Compound  Space group  System  Method  Result  measured
Zn2Ge3O8  P4_332, #212  conduction-band electrons  r2SCAN + spin-orbit coupling  thermopower at 900 K for a doping level of 1e+18 cm⁻³ -480 μV/K; thermopower at 900 K for a doping level of 1e+19 cm⁻³ -285 μV/K; thermopower at 900 K for a doping level of 1e+20 cm⁻³ -116 μV/K  -
ZnS  P3m1, #156  -  r2SCAN  frequency of the highest phonon mode 343 cm-1; frequency of the highest longitudinal optical (LO) mode at the Γ point 343 cm-1; arithmetic mean of the phonon frequencies 213 cm-1; Debye temperature from the mean phonon frequency 409 K; max. phononic bandgap width 64 cm-1; zero-point energy (ZPE) 39.7 meV/atom  ZnS (cubic, F-43m): zone-centre LO phonon = 352 cm⁻¹ (300 K); ZnS (phase not stated): Debye temperature = 315 K